Crystal	Theory	Remark	Interfacial work of separation [J/m2]
Σ5 (310)[001] symmetric tilt grain boundary in rock-salt HfN	r²SCAN	not checked against measurements; a lower structure may exist	2.47
Σ3 (112)[1-10] symmetric tilt grain boundary in diamond-cubic Si	r²SCAN	not checked against measurements; a lower structure may exist	2.94
Σ43 (335)[1-10] symmetric tilt grain boundary in bcc W	RPBE	not checked against measurements	4.85
the (311) twin boundary in β-Ga2O3	GGA-PBEsol	not checked against measurements; a lower structure may exist; the cut leaves faces that lie above the crystal's plain ones	1.68